First-principles data

manganese dioxide (MnO2) (Pnnm) was studied in PBEsol, where its lattice constant a equals 4.332 Å, its lattice constant b equals 4.417 Å, its lattice constant c equals 2.832 Å, its density equals 5.328 g/cm³ and its mean distance to the nearest neighbour equals 1.867 Å. Experiment gives MnO2 (pyrolusite, P42/mnm) a density of 5.06 g/cm³ (from specific gravity).
Within HSE06, ordered LiZnAs0.5P0.5 (Cm) (+2.4% uniaxial deformation along [100]) is found to have a calculated smallest direct gap of 1.717 eV.